First-principles data

Task: estimate the HSE06 on r2SCAN geometries result for a Ga atom (with a share of the trapped electrons; neighbours O at 1.88, 1.90 and 1.94 Å; nearest metal Ga at 2.36 Å; 1.5 Å from the defect) at an O vacancy (charge 0; the missing O was bonded to 3 Ga; nearest metals Ga at 1.5 Å, Ga at 1.7 Å, Ga at 2.7 Å, Zn at 3.1 Å and Zn at 3.2 Å) in a-Ga-Zn-O (cation ratio Ga:Zn = 1:1) (remark: such values missed their lab check; a learned potential made the glass).
Answer: quadrupole coupling C_Q of ⁷¹Ga -29.4 MHz and field-gradient asymmetry η 0.70

Q: What does DFT (r2SCAN) give for the silicon–nitrogen complex (SiGe–NGe) in diamond-cubic Ge (at the measured lattice, charge +1, C3v symmetry, atom: the defect's Si, with 1 N and 3 Ge as neighbours)?
A: The on-site force constant (stiffest axis, with all other atoms held) is 11.6 eV/Å², the on-site force constant (middle axis, with all other atoms held) is 11.6 eV/Å² and the on-site force constant (softest axis, with all other atoms held) is 11.6 eV/Å².

Task: estimate the HSE06-D3(BJ)//r2SCAN+rVV10 result for the reaction SiMe3(NMe2) → SiMe3* + NMe2* (opening one of the surface's Si-N bonds; SiMe3(NMe2) = (dimethylamino)trimethylsilane) on Si3N4 (amorphous, 4.3 F and 4.3 NH per nm² of surface) (1.16 nm² of surface per supercell) (remark: not checked against measurements; its edge-sharing tetrahedra may be unusually reactive; one patch of a glass that a learned potential made; the slab has a lower form).
Answer: reaction energy (from the separated reactants to the adsorbed products) -0.83 eV

Task: estimate the transition-state theory on HSE06-D3(BJ)//r2SCAN+rVV10 result for the reaction [C4H9O3P]H* + HfCp(NMe2)3 → [C4H9O3P]Hf(C5H5)(NMe2)2* + HNMe2 (HfCp(NMe2)3 = (cyclopentadienyl)tris(dimethylamido)hafnium) at a full inhibitor layer of butylphosphonic acid (bound by BuPO3H2 + OH* → PC4H10O3* + H2O; 3.4 per nm²) on a-SiO2 (4.1 OH/nm²) (in-plane cell area 1.45 nm², pressure of the gas 10 Pa) (remark: not checked against measurements; from a constrained structure, not a true saddle; one patch of a glass that a learned potential made; the slab has a lower form; the top may be a constrained point on the way into the layer; with estimated vibrations).
Answer: log10 of the net rate per site in s⁻¹, ignoring competing reactions (150 °C) -3.8, log10 of the net rate per site in s⁻¹, ignoring competing reactions (250 °C) -4.0 and log10 of the net rate per site in s⁻¹, ignoring competing reactions (350 °C) -4.2

Q: What does HSE06 ΔSCF give for a Si atom (bonded to 4 O at 1.62 to 1.63 Å; 5.8 Å into the amorphous SiO2 from the interface) in a stack of amorphous La2O3 film on amorphous SiO2 (remark: atoms' shifts narrowly missed their lab check; one small model of the interface; the frozen core made Si's shifts 12% too large in test molecules)?
A: The core-level Si 2p binding-energy shift (relative to the mean line inside the amorphous SiO2) is -0.13 eV.

Task: estimate the DD-PBE0 on HSE06 geometries result for the vacancy–tungsten complex (VIn–WIn) in InGaZnO4 (space group No. 10) (Ga and Zn ordered in rows, charge +2, spin 1, on the In site with 6 O at a mean 2.19 Å and the In site with 6 O at a mean 2.19 Å, about C2 symmetry, nucleus: Zn with 5 O at 1.95 to 2.18 Å, 2.04 Å from the atom with the most spin, mean of 2 alike).
Answer: quadrupole coupling eQVzz/h of ⁶⁷Zn 8.90 MHz and net spin on the atom (in its Voronoi cell) 0.011 electrons

Task: estimate the DFT (r2SCAN) result for a silicon-for-nitrogen substitution (SiN) in GaAl7N8 (space group No. 8) (ordered alloy, Wyckoff position 2a, neighbors: 3 Al + 1 Ga, mean distance 1.91 Å) (remark: the spin is unsure; this charge state isn't settled).
Answer: local moment on the Si atom (charge +2, in its PAW sphere) 0.68 μB and local moment on the Si atom (charge +1, in its PAW sphere) 0.45 μB

Task: estimate the r2SCAN-D4//ωB97X-D3(BJ) result for the gas-phase dissociation AlMe(O2CH) → AlMe + O2CH (remark: not checked against measurements).
Answer: bond dissociation energy at 0 K 4.24 eV

Q: What does RPBE//rev-vdW-DF2 give for RuHF4* → RuF4* + H* on the Al-terminated RuAl(100) surface?
A: The activation barrier from the adsorbed reactant is 0.67 eV.

Q: What does ωB97M-V//ωB97X-D3(BJ) give for the gas-phase dissociative ionization e⁻ + Ir(acac)(chd) → Ir(chd) + acac⁺ (rearranged) + 2 e⁻ (acac: acetylacetonato, chd: 1,3-cyclohexadiene) (remark: not checked against measurements)?
A: The thermochemical threshold energy at 0 K is 13.51 eV.

Task: estimate the B2GP-PLYP-D3(BJ)//ωB97X-D3(BJ) result for the reaction SiF3(OH)(g) + e⁻ → SiF3(g) + OH⁻(g) (remark: not checked against measurements).
Answer: thermochemical threshold energy at 0 K 4.15 eV

Task: estimate the scalar-relativistic r2SCAN result for an isolated system of one neutral iron atom and one neutral bismuth atom (spin-polarized (unrestricted), lowest state found) (remark: spin-contaminated, so the true ground state's may differ).
Answer: net number of unpaired spins (1.6 Å apart) 1 and net number of unpaired spins (1.8 Å apart) 1